ZnInAsTe (R3m), at 300 K | r2SCAN+rVV10 | a-axis lattice thermal conductivity of a single 100 nm grain: 5.6 W m-1 K-1 | intragrain lattice thermal conductivity along b for a grain size of 100 nm: 5.6 W m-1 K-1 | lattice contribution to the thermal conductivity along c within one grain of size 100 nm: 4.3 W m-1 K-1
trigonal BiScIrO6 (No. 163), at 300 K | r2SCAN | a-axis lattice thermal conductivity of a single 100 nm grain: 2.0 W m-1 K-1 | intragrain lattice thermal conductivity along b for a grain size of 100 nm: 2.0 W m-1 K-1 | lattice contribution to the thermal conductivity along c within one grain of size 100 nm: 1.9 W m-1 K-1
tetragonal Ba4Hf3O10 (No. 139), at 300 K | r2SCAN | a-axis lattice thermal conductivity of a single 100 nm grain: 4.2 W m-1 K-1 | intragrain lattice thermal conductivity along b for a grain size of 100 nm: 4.2 W m-1 K-1 | lattice contribution to the thermal conductivity along c within one grain of size 100 nm: 1.9 W m-1 K-1
SrLaNiRuO6 (Pc), at 300 K | r2SCAN+U | a-axis lattice thermal conductivity of a single 100 nm grain: 2.7 W m-1 K-1 | intragrain lattice thermal conductivity along b for a grain size of 100 nm: 2.4 W m-1 K-1 | lattice contribution to the thermal conductivity along c within one grain of size 100 nm: 2.6 W m-1 K-1
rhombohedral MgNi2IrO6 (No. 146), at 600 K | r2SCAN+U | a-axis lattice thermal conductivity of a single 100 nm grain: 3.6 W m-1 K-1 | intragrain lattice thermal conductivity along b for a grain size of 100 nm: 3.6 W m-1 K-1 | lattice contribution to the thermal conductivity along c within one grain of size 100 nm: 3.5 W m-1 K-1
tetragonal Ba2MnTaO6 (No. 139), at 300 K | r2SCAN+U | a-axis lattice thermal conductivity of a single 100 nm grain: 5.1 W m-1 K-1 | intragrain lattice thermal conductivity along b for a grain size of 100 nm: 5.1 W m-1 K-1 | lattice contribution to the thermal conductivity along c within one grain of size 100 nm: 4.0 W m-1 K-1
ZnIn2CrO6 (P1), at 600 K | r2SCAN+U | a-axis lattice thermal conductivity of a single 100 nm grain: 2.2 W m-1 K-1 | intragrain lattice thermal conductivity along b for a grain size of 100 nm: 2.2 W m-1 K-1 | lattice contribution to the thermal conductivity along c within one grain of size 100 nm: 2.2 W m-1 K-1
SrFe3O(PO4)3 (P21/m), at 600 K | r2SCAN+U | a-axis lattice thermal conductivity of a single 100 nm grain: 1.1 W m-1 K-1 | intragrain lattice thermal conductivity along b for a grain size of 100 nm: 2.0 W m-1 K-1 | lattice contribution to the thermal conductivity along c within one grain of size 100 nm: 1.1 W m-1 K-1